Formula; Symmetry; System; Functional; Lattice constant a [Å]; Lattice constant b [Å]; Lattice constant c [Å]; Density [g/cm³]; Mean distance to the nearest neighbour [Å]; Shortest distance from V to its first shell of neighbours [Å]
Ba2VO3H; Immm; under 12 GPa pressure; HSE06; 3.721; 3.913; 12.96; 6.592; 2.116; 1.861